Computed values

Ce_In in GaInZnO4 [R3m, rhombohedral] (modeled as ordered, net charge +1 per defect, ignoring phonon scattering by free carriers, mean over all directions) was studied in r2SCAN + T-matrix and Boltzmann transport (remark: this method missed its lab check on dopants that give free carriers; the defect's scattering is probably a little low; the real, disordered material conducts heat much less well), where its lattice thermal conductivity at 300 K (1e17 defects/cm³) equals 24.0 W/(m K), its lattice thermal conductivity at 300 K (1e18 defects/cm³) equals 24.0 W/(m K), its lattice thermal conductivity at 300 K (1e19 defects/cm³) equals 23.7 W/(m K), its lattice thermal conductivity at 300 K (1e20 defects/cm³) equals 22.1 W/(m K) and its lattice thermal conductivity at 300 K (1e21 defects/cm³) equals 15.9 W/(m K). Within r2SCAN + T-matrix and Boltzmann transport, Ni_Ga in β-Ga2O3 [C2/m, monoclinic] (direction-averaged, octahedral Ga position, defect charge +1, N_defect = 1 x 10^20 cm^-3, carrier scattering of phonons omitted) (remark: this method missed its lab check on dopants that give free carriers; the change in the bonds probably reaches beyond the atoms calculated) is found to have a lattice thermal conductivity at 300 K (with only the defect's mass change) of 18.7 W/(m K). Within r2SCAN + T-matrix and Boltzmann transport, La_C in 4H-SiC (La_C(h) in 4H, charge state +2, 1 unpaired e⁻, off-center relaxation, phonon scattering by free carriers omitted, orientationally averaged) (remark: this method missed its lab check on dopants that give free carriers; the defect's scattering is probably a little low; leaves out scattering by the defect's spin or reorientation) is found to have a lattice thermal conductivity at 300 K (1e17 defects/cm³) of 423 W/(m K), a lattice thermal conductivity at 300 K (1e18 defects/cm³) of 392 W/(m K), a lattice thermal conductivity at 300 K (1e19 defects/cm³) of 281 W/(m K) and a lattice thermal conductivity at 300 K (1e20 defects/cm³) of 115 W/(m K).